Compound  Space group  Case  Theory  Remark  Enthalpy referenced to the rock salt (B1) polymorph [meV/atom]
wurtzite LiF  -  at 6 GPa  LAK  -  77.41
GeS  F-43m  at 2 GPa  MACE-MPA-0 (machine-learned potential)  -  355.0
LaAs  F4̄3m  at 1 GPa  PBEsol  -  627.7
BaSe  P6₃/mmc  at 0.5 GPa, starting from the P63/mmc structure  PBEsol  doubtful: it includes the strain energy of another functional's geometry  55.90